Task: estimate the r2SCAN meta-GGA result for AgSn2GeAs4 in I-42m.
Answer: density of electronic states g(E) within roughly 0.4 eV on either side of the Fermi level 0.337 states/eV per atom

Task: estimate the DFT-LDA result for La4YSe5 in I4/mmm, tetragonal.
Answer: density of electronic states g(E) within roughly 0.4 eV on either side of the Fermi level 0.513 states/eV per atom

Q: What does HSE06 hybrid DFT give for Fe2PtNi in I4/mmm (remark: doubtful: the cells may be in different spin or electronic states, so their differences needn't come from the stated change)?
A: The density of electronic states g(E) within roughly 0.4 eV on either side of the Fermi level is 0.404 states/eV per atom, the degree of spin polarisation around E_F is -58.59 % and the maximum local spin moment is 3.303 μB.

Task: estimate the LAK result for LaMo2Si2C in P4/mmm, tetragonal.
Answer: density of electronic states g(E) within roughly 0.4 eV on either side of the Fermi level 0.428 states/eV per atom